Simulation summary

Within rev-vdW-DF2, atomic O adsorbed on Si-terminated tetragonal WSi2(112) precovered with 14.5 O per nm² (1.24 nm² cell) (remark: the surface itself rearranges; the layer rearranges into a higher form than its reference, and a lower one may exist; the layer has a lower arrangement that the search missed; may include a further rebuilding of the surface) is found to have a shortest bond from adsorbate O to surface Si of 1.62 Å.